DFT results

| compound | symmetry | theory | result |
|---|---|---|---|
| Li5CoN2Br | P4/mmm | r2SCAN | electron density of states mass 1.9 m_e; effective density of conduction states at 300 K 6.5e+19 per cm³; distance to the next conduction band of its spin 1.11 eV; hole mass 3.1 m_e; hole density of states mass 5.4 m_e; effective density of valence states at 300 K 3.1e+20 per cm³ |
| Y3NiPt8 | Cm | r2SCAN | calculated band gap with spin-orbit coupling 0.00 eV |
| KBiZnSe3 | P21/m | r²SCAN+rVV10 | quadrupole coupling size (Bi) 97.7 MHz; highest NQR line (Bi) 16.1 MHz; field gradient Vzz (Zn) -1.85 ×10²¹ V/m²; field gradient's asymmetry (Zn) 0.54; quadrupole coupling size (Zn) 5.46 MHz; highest NQR line (Zn) 1.56 MHz |
| LaAu9Ga3 | C2/m | r2SCAN | absorption of a small sphere in water (400 to 700 nm) 20 μm²/μm³; absorption of a small sphere in water (700 to 1350 nm) 3.4 μm²/μm³ |